Relaxed structures from a DFT study of these cases, among others:
- the reaction 1/2 Cl2(g) → Cl(surface) on Si(111), with one Cl on each top Si atom, after adsorbing 1.7 Cl per nm²
- the reaction Cl(g) → Cl(surface) on Si(111), with one Cl on each top Si atom, after adsorbing 1.7 Cl per nm²
- the reaction HCl(g) → Cl(surface) + 1/2 H2(g) on Si(111), with one Cl on each top Si atom, after adsorbing 1.7 Cl per nm²
- the removal of one surface atom as SiCl(g) on Si(111), with one Cl on each top Si atom, after adsorbing 1.7 Cl per nm²
- the removal of one surface atom as SiCl2(g) on Si(111), with one Cl on each top Si atom, after adsorbing 1.7 Cl per nm²
- the removal of one surface atom as SiCl4(g) on Si(111), with one Cl on each top Si atom, after adsorbing 1.7 Cl per nm²
- the reaction 1/2 Cl2(g) → Cl(surface) on Si(111), with one Cl on each top Si atom, after adsorbing 3.5 Cl per nm²
- the reaction Cl(g) → Cl(surface) on Si(111), with one Cl on each top Si atom, after adsorbing 3.5 Cl per nm²

They can include metastable forms and reference structures, such as a clean host or a free molecule. Learned potentials proposed many of the starting structures, and made any amorphous part.

The starting surface (Cl9H9Si54), relaxed in r2SCAN+rVV10 with the first 27 atoms held:
72
Lattice="11.531 0 0 -5.7655 9.9861 0 0 0 30" pbc="T T F"
H 1.921 1.11 2
H 5.765 1.11 2
H 9.609 1.11 2
H 0 4.439 2
H 3.843 4.439 2
H 7.687 4.439 2
H -1.922 7.767 2
H 1.921 7.767 2
H 5.765 7.767 2
Si 1.922 1.11 3.495
Si 5.765 1.11 3.495
Si 9.609 1.11 3.495
Si 0 4.438 3.495
Si 3.844 4.438 3.495
Si 7.687 4.438 3.495
Si -1.922 7.767 3.495
Si 1.922 7.767 3.495
Si 5.766 7.767 3.495
Si 0 0 4.28
Si 3.844 0 4.28
Si 7.687 0 4.28
Si -1.922 3.329 4.28
Si 1.922 3.329 4.28
Si 5.766 3.329 4.28
Si -3.844 6.657 4.28
Si 0 6.657 4.28
Si 3.844 6.657 4.28
Si 0 0 6.628
Si 3.844 0 6.628
Si 7.687 0 6.628
Si -1.922 3.329 6.628
Si 1.922 3.329 6.628
Si 5.765 3.329 6.628
Si -3.844 6.657 6.628
Si 0 6.657 6.628
Si 3.844 6.657 6.628
Si 0 2.219 7.414
Si 3.844 2.219 7.414
Si 7.687 2.219 7.414
Si -1.922 5.548 7.414
Si 1.922 5.548 7.414
Si 5.765 5.548 7.414
Si -3.844 8.876 7.414
Si 0 8.876 7.414
Si 3.844 8.877 7.414
Si -0.001 2.22 9.769
Si 3.843 2.22 9.769
Si 7.687 2.219 9.769
Si -1.922 5.548 9.77
Si 1.921 5.548 9.769
Si 5.765 5.548 9.769
Si -3.844 8.877 9.769
Si -0.001 8.877 9.769
Si 3.843 8.877 9.769
Si 1.921 1.11 10.539
Si 5.765 1.11 10.539
Si 9.608 1.11 10.539
Si -0.001 4.439 10.54
Si 3.843 4.439 10.539
Si 7.687 4.439 10.539
Si -1.922 7.767 10.539
Si 1.921 7.767 10.539
Si 5.765 7.768 10.539
Cl 1.922 1.109 12.601
Cl 5.766 1.109 12.601
Cl 9.61 1.109 12.601
Cl 0 4.438 12.602
Cl 3.844 4.437 12.601
Cl 7.687 4.438 12.601
Cl -1.922 7.767 12.601
Cl 1.923 7.766 12.601
Cl 5.765 7.766 12.601

The surface at one coverage (Cl11H9Si54), relaxed in r2SCAN+rVV10 with the first 27 atoms held:
74
Lattice="11.531 0 0 -5.7655 9.9861 0 0 0 30" pbc="T T F"
H 1.921 1.11 2
H 5.765 1.11 2
H 9.609 1.11 2
H 0 4.439 2
H 3.843 4.439 2
H 7.687 4.439 2
H -1.922 7.767 2
H 1.921 7.767 2
H 5.765 7.767 2
Si 1.922 1.11 3.495
Si 5.765 1.11 3.495
Si 9.609 1.11 3.495
Si 0 4.438 3.495
Si 3.844 4.438 3.495
Si 7.687 4.438 3.495
Si -1.922 7.767 3.495
Si 1.922 7.767 3.495
Si 5.766 7.767 3.495
Si 0 0 4.28
Si 3.844 0 4.28
Si 7.687 0 4.28
Si -1.922 3.329 4.28
Si 1.922 3.329 4.28
Si 5.766 3.329 4.28
Si -3.844 6.657 4.28
Si 0 6.657 4.28
Si 3.844 6.657 4.28
Si -0.001 0.01 6.645
Si -1.915 3.326 6.645
Si 1.914 3.325 6.645
Si 5.764 3.26 6.583
Si -3.784 6.693 6.582
Si 3.783 6.693 6.582
Si 3.833 0.006 6.67
Si 7.696 0.006 6.67
Si -0.001 6.648 6.67
Si 5.765 5.549 6.968
Si -0.001 2.22 7.482
Si 3.834 2.245 7.473
Si 7.695 2.245 7.473
Si -1.94 5.529 7.473
Si 1.938 5.529 7.473
Si -3.871 8.872 7.473
Si -0.001 8.878 7.452
Si 3.869 8.872 7.473
Cl 5.765 5.558 9.046
Si 3.868 2.287 9.846
Si 7.66 2.287 9.846
Si -1.994 5.538 9.847
Si 1.992 5.538 9.846
Si -3.89 8.822 9.847
Si 3.888 8.822 9.847
Si -0.001 8.878 9.815
Si -0.001 2.221 9.867
Si 1.955 1.091 10.565
Si 5.764 1.116 10.574
Si 9.573 1.091 10.565
Si -0.001 4.48 10.565
Si -1.928 7.766 10.575
Si 1.925 7.766 10.574
Si 3.761 4.392 11.011
Si 7.768 4.392 11.011
Si 5.764 7.863 11.014
Si 5.765 5.549 11.679
Cl 2.109 1.002 12.612
Cl 9.419 1.001 12.612
Cl 5.764 1.175 12.639
Cl -0.001 4.659 12.612
Cl -1.978 7.737 12.639
Cl 1.976 7.737 12.639
Cl 3.056 3.985 12.898
Cl 8.474 3.985 12.897
Cl 5.765 8.676 12.9
Cl 5.765 5.547 13.729

The surface at one coverage (Cl13H9Si54), relaxed in r2SCAN+rVV10 with the first 27 atoms held:
76
Lattice="11.531 0 0 -5.7655 9.9861 0 0 0 30" pbc="T T F"
H 1.921 1.11 2
H 5.765 1.11 2
H 9.609 1.11 2
H 0 4.439 2
H 3.843 4.439 2
H 7.687 4.439 2
H -1.922 7.767 2
H 1.921 7.767 2
H 5.765 7.767 2
Si 1.922 1.11 3.495
Si 5.765 1.11 3.495
Si 9.609 1.11 3.495
Si 0 4.438 3.495
Si 3.844 4.438 3.495
Si 7.687 4.438 3.495
Si -1.922 7.767 3.495
Si 1.922 7.767 3.495
Si 5.766 7.767 3.495
Si 0 0 4.28
Si 3.844 0 4.28
Si 7.687 0 4.28
Si -1.922 3.329 4.28
Si 1.922 3.329 4.28
Si 5.766 3.329 4.28
Si -3.844 6.657 4.28
Si 0 6.657 4.28
Si 3.844 6.657 4.28
Si -1.922 3.332 6.644
Si 1.879 3.304 6.6
Si 5.763 3.285 6.589
Si -3.794 6.686 6.628
Si 3.805 6.677 6.589
Si -5.763 9.984 6.644
Si 7.718 0.017 6.68
Si 0.002 6.663 6.654
Si -1.916 9.985 6.654
Si 5.762 5.546 7.137
Si 3.811 2.248 7.387
Si 1.931 5.505 7.387
Si 0.021 8.889 7.448
Si -0.031 2.201 7.485
Si 7.689 2.266 7.485
Si -1.91 5.537 7.477
Si -3.847 8.892 7.477
Si 3.885 8.854 7.485
Cl 5.622 5.465 9.227
Si 3.634 2.567 9.69
Si 2.118 5.192 9.69
Si 0.104 8.937 9.801
Si -0.127 2.146 9.878
Si 7.625 2.362 9.868
Si -1.857 5.588 9.851
Si 3.937 8.75 9.868
Si -3.776 8.913 9.851
Si 1.928 1.215 10.536
Si 5.623 1.329 10.519
Si 0.094 4.391 10.536
Si 2.041 7.533 10.519
Si -1.812 7.83 10.542
Si 9.443 1.013 10.595
Si 7.95 4.465 11.061
Si 5.92 7.981 11.061
Cl 4.417 4.769 12.148
Si 6.23 5.816 12.087
Cl 9.206 0.876 12.635
Cl 5.678 1.267 12.58
Cl 2.251 1.5 12.559
Cl 0.503 4.528 12.56
Cl 2.015 7.612 12.58
Cl -1.887 7.787 12.608
Cl 8.893 4.03 12.858
Cl 6.016 9.015 12.858
Si 6.361 5.891 14.475
Cl 6.288 3.962 15.14
Cl 4.654 6.794 15.14
Cl -3.579 6.81 15.344

The surface at one coverage (Cl15H9Si54), relaxed in r2SCAN+rVV10 with the first 27 atoms held:
78
Lattice="11.531 0 0 -5.7655 9.9861 0 0 0 30" pbc="T T F"
H 1.921 1.11 2
H 5.765 1.11 2
H 9.609 1.11 2
H 0 4.439 2
H 3.843 4.439 2
H 7.687 4.439 2
H -1.922 7.767 2
H 1.921 7.767 2
H 5.765 7.767 2
Si 1.922 1.11 3.495
Si 5.765 1.11 3.495
Si 9.609 1.11 3.495
Si 0 4.438 3.495
Si 3.844 4.438 3.495
Si 7.687 4.438 3.495
Si -1.922 7.767 3.495
Si 1.922 7.767 3.495
Si 5.766 7.767 3.495
Si 0 0 4.28
Si 3.844 0 4.28
Si 7.687 0 4.28
Si -1.922 3.329 4.28
Si 1.922 3.329 4.28
Si 5.766 3.329 4.28
Si -3.844 6.657 4.28
Si 0 6.657 4.28
Si 3.844 6.657 4.28
Si 0.016 0.01 6.589
Si 3.854 0.007 6.597
Si -1.906 3.338 6.589
Si 1.932 3.335 6.597
Si -3.828 6.667 6.589
Si 0.01 6.664 6.597
Si 5.71 3.297 6.721
Si 3.788 6.626 6.721
Si 1.866 9.955 6.721
Si 0.018 2.23 7.331
Si -1.904 5.559 7.331
Si -3.826 8.887 7.332
Si 7.719 2.239 7.364
Si 5.798 5.567 7.364
Si 3.876 8.896 7.364
Si 3.731 2.155 7.572
Si 1.81 5.484 7.572
Si -0.112 8.813 7.572
Si 0.481 2.498 9.611
Si 8.131 2.476 9.639
Si -1.441 5.826 9.611
Si 6.209 5.805 9.639
Si 4.287 9.134 9.639
Si -3.362 9.155 9.611
Si 2.684 1.55 9.749
Si 0.762 4.879 9.749
Si -1.159 8.208 9.749
Si 10.071 1.378 10.439
Cl 6.442 1.5 10.436
Si 8.149 4.706 10.439
Cl 4.52 4.829 10.436
Si 6.228 8.035 10.439
Cl 2.598 8.158 10.436
Si 3.197 1.846 12.075
Si 1.276 5.175 12.075
Si -0.646 8.504 12.075
Cl 9.687 1.156 12.452
Cl 7.765 4.484 12.452
Cl 5.843 7.813 12.452
Cl 1.46 0.845 12.675
Cl -0.461 4.173 12.675
Cl -2.383 7.502 12.675
Si 4.798 0.551 13.233
Si 2.876 3.88 13.233
Si 0.954 7.209 13.233
Cl 6.496 1.534 13.785
Cl 4.574 4.863 13.785
Cl 2.653 8.192 13.785
Cl 3.895 0.03 14.999
Cl 1.974 3.359 14.999
Cl 0.052 6.688 14.999

The surface at one coverage (Cl17H9Si54), relaxed in r2SCAN+rVV10 with the first 27 atoms held:
80
Lattice="11.531 0 0 -5.7655 9.9861 0 0 0 30" pbc="T T F"
H 1.921 1.11 2
H 5.765 1.11 2
H 9.609 1.11 2
H 0 4.439 2
H 3.843 4.439 2
H 7.687 4.439 2
H -1.922 7.767 2
H 1.921 7.767 2
H 5.765 7.767 2
Si 1.922 1.11 3.495
Si 5.765 1.11 3.495
Si 9.609 1.11 3.495
Si 0 4.438 3.495
Si 3.844 4.438 3.495
Si 7.687 4.438 3.495
Si -1.922 7.767 3.495
Si 1.922 7.767 3.495
Si 5.766 7.767 3.495
Si 0 0 4.28
Si 3.844 0 4.28
Si 7.687 0 4.28
Si -1.922 3.329 4.28
Si 1.922 3.329 4.28
Si 5.766 3.329 4.28
Si -3.844 6.657 4.28
Si 0 6.657 4.28
Si 3.844 6.657 4.28
Si 0.003 0.011 6.585
Si 3.858 0.039 6.634
Si 7.729 0.046 6.638
Si 1.944 3.32 6.634
Si 9.615 3.297 6.612
Si 0.011 6.668 6.619
Si 7.657 6.705 6.635
Si 5.794 3.343 6.664
Si 3.872 6.649 6.656
Si -1.952 5.536 7.252
Si 0.034 8.902 7.32
Si 0.023 2.211 7.394
Si 1.917 5.54 7.385
Si -3.841 8.94 7.401
Si 3.86 8.876 7.414
Si 3.872 2.248 7.482
Si 7.705 2.259 7.537
Si 5.804 5.543 7.521
Cl -2.111 5.242 9.317
Si 0.141 1.528 9.622
Si 0.075 8.964 9.625
Si -4.414 9.43 9.61
Si 1.995 5.578 9.714
Si 3.745 8.828 9.764
Si 3.968 2.326 9.863
Si 5.9 5.614 9.926
Si 7.778 2.315 9.961
Cl -1.687 8.137 10.308
Si 1.841 7.747 10.512
Si 9.62 1.016 10.586
Si 5.844 1.099 10.575
Si 3.902 4.571 10.585
Si 5.713 7.853 10.57
Cl 0.535 4.543 10.748
Si 2.114 1.273 10.788
Si 7.455 4.333 11.243
Cl 5.552 0.439 12.52
Cl 9.634 0.844 12.635
Cl 3.419 4.725 12.589
Cl 1.773 7.701 12.564
Cl 5.796 7.834 12.626
Cl 6.235 3.445 12.721
Cl 2.024 1.277 12.833
Si -2.8 5.149 13.168
Cl -2.226 7.109 13.229
Cl -1.131 3.986 13.433
Si 7.605 4.886 15.255
Cl 6.016 6.162 15.471
Cl 7.945 1.262 15.564
Cl 4.865 2.501 15.627
Si 6.808 2.85 16.139
Cl -2.434 5.471 16.544
Cl 6.893 3.03 18.165

The surface at one coverage (Cl21H9Si54), relaxed in r2SCAN+rVV10 with the first 27 atoms held:
84
Lattice="11.531 0 0 -5.7655 9.9861 0 0 0 30" pbc="T T F"
H 1.921 1.11 2
H 5.765 1.11 2
H 9.609 1.11 2
H 0 4.439 2
H 3.843 4.439 2
H 7.687 4.439 2
H -1.922 7.767 2
H 1.921 7.767 2
H 5.765 7.767 2
Si 1.922 1.11 3.495
Si 5.765 1.11 3.495
Si 9.609 1.11 3.495
Si 0 4.438 3.495
Si 3.844 4.438 3.495
Si 7.687 4.438 3.495
Si -1.922 7.767 3.495
Si 1.922 7.767 3.495
Si 5.766 7.767 3.495
Si 0 0 4.28
Si 3.844 0 4.28
Si 7.687 0 4.28
Si -1.922 3.329 4.28
Si 1.922 3.329 4.28
Si 5.766 3.329 4.28
Si -3.844 6.657 4.28
Si 0 6.657 4.28
Si 3.844 6.657 4.28
Si 7.686 0.001 6.592
Si 11.51 0.012 6.622
Si -1.923 3.33 6.592
Si 1.901 3.341 6.621
Si -0.001 6.659 6.593
Si 3.823 6.67 6.621
Si 5.801 3.308 6.68
Si -3.808 6.637 6.68
Si -1.886 9.966 6.68
Si -0.013 2.227 7.403
Si 3.824 2.23 7.363
Si 1.909 5.556 7.404
Si 5.746 5.559 7.363
Si -3.863 8.888 7.363
Si 3.831 8.884 7.403
Si 7.753 2.182 7.5
Si -1.857 5.511 7.5
Si 0.065 8.839 7.5
Cl 3.664 2.322 9.416
Cl 5.584 5.65 9.416
Cl -4.023 8.978 9.416
Si -0.728 2.64 9.593
Si 1.193 5.969 9.593
Si 3.116 9.297 9.592
Si 8.636 1.672 9.7
Si -0.975 5.001 9.7
Si 0.947 8.33 9.7
Cl 0.449 1.96 11.141
Cl 2.368 5.29 11.144
Cl 4.293 8.617 11.141
Cl 5.938 3.225 11.632
Cl -3.675 6.555 11.633
Cl -1.752 9.885 11.634
Si 7.721 2.2 11.84
Si -1.891 5.53 11.839
Si 0.032 8.859 11.839
Si 7.051 0.367 13.162
Si 8.973 3.697 13.162
Si -0.639 7.027 13.161
Cl -0.987 2.792 14.146
Cl 0.927 6.117 14.149
Cl 2.853 9.44 14.145
Cl 3.987 2.139 14.434
Cl 5.903 5.461 14.434
Cl -3.705 8.796 14.431
Si 5.713 1.141 14.968
Si 7.633 4.469 14.968
Si -1.978 7.8 14.966
Si 6.946 2.647 16.277
Si -2.674 5.983 16.276
Si -0.75 9.31 16.276
Cl 8.554 1.717 17.133
Cl 0.852 8.382 17.147
Cl -1.073 5.057 17.15
Cl 3.759 0.05 17.722
Cl 5.7 3.368 17.735
Cl 7.597 6.71 17.718
